First-principles data

| Crystal | Symmetry | System | Functional | Remark | Result |
|---|---|---|---|---|---|
| amorphous oxide with a metal composition of In:Ga:Zn = 5:1:3 | - | O atom (bonded to 1 In and 3 Zn; 2.78 Å from the defect) at interstitial H (charge +1; as a hydroxyl; nearest metals Zn at 2.4 Å, Zn at 2.5 Å, Zn at 2.5 Å, In at 2.6 Å and In at 2.7 Å) | r²SCAN | not checked against measurements; a learned potential made the glass; the structure isn't a minimum in HSE06; includes a lasting rearrangement of the glass; without the cell's charged background, about 0.2 eV higher per unit of positive charge; with the core hole its sign may differ | initial-state O 1s binding energy relative to the average for oxygen in the defect-free film 0.25 eV; initial-state O 1s core-level binding energy shift relative to the same atom in the defect-free structure 0.41 eV |
| hexagonal Ru (elemental ruthenium) | No. 194 | S randomly substituted for Ru, 6.2 for every 100 atomic sites of the perfect crystal | GGA-PBEsol | - | ρ_calc 12.1 g/cm3; volume dilatation referred to a perfect lattice of as many sites (uncertain by no less than 0.5 percentage points) 0.6 % |